Simulation summary

r²SCAN run on InRh2Si (#123), neutral vacant rhodium site (Va_Rh), 32-atom supercell finished: density of states within about 0.4 eV of the Fermi level = 0.323 states/eV per atom
r²SCAN run on cubic gadolinium oxide, molybdenum at the gadolinium position (Mo_Gd) (site 2 of 2), 1/16 substitution finished: substitution energy = 5.97 eV
r²SCAN run on AlIn2Ga3As2Sb4 (C222) finished: volume = 23.3 Å³ per atom
HSE03 run on Al5AgTi2 (#123), germanium at the aluminum position (Ge_Al) (next to 8 Al and 4 Ti), 1/20 substitution finished: density of states within about 0.4 eV of the Fermi level = 0.360 states/eV per atom
HSE06 run on Mg2Zn3Se5 (I-4m2), (100) surface, 6.1 Å film finished: ionization potential = 6.23 eV
r²SCAN+SOC run on α-tantalum hemicarbide (#164), gallium at the tantalum position (Ga_Ta), with 5.56% gallium finished: density of states within about 0.4 eV of the Fermi level = 0.242 states/eV per atom
HSE12+SOC run on La2PtN2 (I4/mmm), (001) surface, 12.6 Å film finished: computed band gap = 0.24 eV
HSE06 run on Zn4SSeTe2 (#82) finished: computed widest gap near the Fermi level = 2.338 eV, computed gap between filled and empty levels = 2.338 eV
HSE06 run on orthorhombic chromium monoboride finished: density of states within about 0.2 eV of the Fermi level = 0.417 states/eV per atom, mean Fermi velocity = 4.889 10⁵ m/s
r²SCAN run on Au5In (R32) finished: density of states within about 0.4 eV of the Fermi level = 0.284 states/eV per atom
HSE06 run on Zn4MoTi5 (#123), neutral antisite zinc on the titanium sublattice (Zn_Ti) (site 2 of 3), 40-atom supercell finished: density of states within about 0.4 eV of the Fermi level = 0.555 states/eV per atom
r²SCAN+SOC run on In2NP (#156), sulfur at the phosphorus position (S_P) (site 1 of 2), 1/8 substitution (remark: doubtful: it includes the strain energy of another functional's geometry) finished: substitution energy = -1.03 eV
HSEsol run on CrNbP (#157), arsenic at the phosphorus position (As_P) (next to 6 Cr and 3 Nb), 1/9 substitution (remark: doubtful: a missing or small moment may come from starting with too little spin, or none) finished: net spin moment of the cell = 0.000 μB, largest spin moment on one atom = 0.001 μB
r²SCAN+rVV10 run on MoReS4 (Pmmn) finished: density of states within about 0.4 eV of the Fermi level = 0.419 states/eV per atom
PET-MAD-S 1.6+D3(BJ) (machine-learned potential) run on SnHf2S4Se2 (#8) finished: lowest optical phonon at the zone centre (negative if imaginary) = 45.85 cm⁻¹
PBEsol run on L10 MnPd (P4/mmm), Ge substituting for Pd, 1 in 16 finished: density of states within about 0.4 eV of the Fermi level = 0.521 states/eV per atom, net spin moment of the cell = 0.000 μB, largest spin moment on one atom = 3.636 μB
GAM run on Cu7Ag2 (#71) (remark: doubtful: it includes the strain energy of another functional's geometry) finished: energy of formation = 0.10 eV per atom
PET-OMat-S (machine-learned potential) run on FePt2 (I41/amd) finished: volume = 14.6 Å³ per atom
HSE06 run on CoRu2Sc3(110) surface (#123), film thickness 8.9 Å (remark: doubtful: it includes the strain energy of another functional's geometry) finished: surface energy = 2.16 J/m²
LDA run on gallium selenide, neutral antisite gallium on the selenium sublattice (Ga_Se) in a sheet, 36-atom supercell (remark: doubtful) finished: work function = 4.95 eV
HISS+SOC run on Cu2Y2Mg(100) surface (#127), film thickness 3.8 Å finished: computed band gap = 0.00 eV
mBEEF run on NbMo3S6Se2 (Pm) finished: density of states within about 0.4 eV of the Fermi level = 0.308 states/eV per atom
r²SCAN run on SnCu4Sb (#216), neutral antisite antimony on the copper sublattice (Sb_Cu), 24-atom cell, chemical potentials of the pure elements finished: defect formation energy = 1.33 eV
r²SCAN run on PtCoFe2 (#187) finished: density of states within about 0.4 eV of the Fermi level = 0.771 states/eV per atom, spin polarisation near the Fermi level = -61.00 %, largest spin moment on one atom = 3.106 μB